[RPBE on r2SCAN+rVV10 geometries] (0001)-oriented wurtzite-type GaN between W-terminated WN(0001) electrodes at zero bias, 8 cation planes thick, NiAs-type WN strained to fit the film, single domain (remark: the same calculation in HSE06 missed its lab check; an interface reacted; carriers spilled into the film in r2SCAN+rVV10, so barriers and fields reflect a pinned band edge, not the interface; in GaN, electron barriers came out too high and hole barriers too low): electron Schottky barrier height with polarization pointing away from the interface = -0.44 eV, electron barrier Φ_e at the interface with positive bound polarization charge = 0.12 eV, φ_Bp at the interface where P points from the electrode into the film = 2.44 eV, hole barrier Φ_h at the interface with positive bound polarization charge = 1.88 eV